Compound  Case  Theory  Remark  Result
(0001) surface of β-Si3N4 with 6.0 OH and 6.0 NH groups per square nanometre  reaction O-H* + Hf(NO3)4 → O-Hf(NO3)3* + HNO3, lateral cell area: 1.50 nm²  r²SCAN+rVV10  the slab has a lower form  d_Hf-O (new bond, product state) 1.90 Å
amorphous SiO2 with 4.1 OH per nm²  reaction O-H* + Hf(MeCp)2Me2 → O-Hf(MeCp)2Me* + CH4 (Hf(MeCp)2Me2 = dimethylbis(methylcyclopentadienyl)hafnium), 1.45 nm² cell  r²SCAN+rVV10  one patch of a glass that a learned potential made; the slab has a lower form  d_Hf-O (new bond, product state) 2.07 Å
hydroxylated monoclinic HfO2(001), with 7.6 bridging OH per nm²  reaction O-H* + (O)2HfCl2* → (O)3HfCl* + HCl (later ligand exchange; following O-H* + HfCl4 → O-HfCl3* + HCl and then O-H* + O-HfCl3* → (O)2HfCl2* + HCl; the grafted Hf is bonded to three O of the surface; one surface proton has also moved), 1.06 nm² cell  r²SCAN+rVV10  may be largely strain  r(Hf-O), bond formed, in the product geometry 1.95 Å
hydroxylated m-ZrO2(001), OH_br density = 7.5 nm⁻² (br = bridging)  reaction O-H* + HfCl4 → O-HfCl3* + HCl (first ligand exchange), 1.07 nm² slab cell  r²SCAN+rVV10  -  r(Hf-O), bond formed, in the product geometry 1.97 Å